First-principles data

Calculations on substitutional Be on the Ga site (site 2 of 3) in Ga$_{2}$InAs$_{3}$ (space group P$\bar{4}$m2) (substitution level 1/8) with r2SCAN yield a lattice parameter a of 4.067 angstrom, a lattice parameter c of 17.43 angstrom, an average distance from the dopant site to its 4 nearest neighbors of 2.303 angstrom and a ΔV$_{atom}$/V$_{atom}$ of -2.246 %.
With r²SCAN+D3(BJ), we obtain for Hf$_{3}$S$_{2}$Te$_{4}$ (space group P3m1) a lattice parameter a of 3.853 angstrom and a lattice parameter c of 19.53 angstrom.
Calculations on Cu$_{3}$SbTeS$_{3}$ (space group Cm) with GAM (remark: doubtful: it includes the strain energy of another functional's geometry) yield a mixing energy relative to Cu$_{3}$SbS$_{4}$ and Cu$_{3}$SbTe$_{4}$ in the I$\bar{4}$2m structure of 39.82 meV per atom.
With r²SCAN+SOC, we obtain for the (11-20) surface of Hf2CSn (space group R3m) (9.9 Å film) (remark: doubtful: it includes the strain energy of another functional's geometry) a γ$_{surf}$ of 2.13 J m⁻².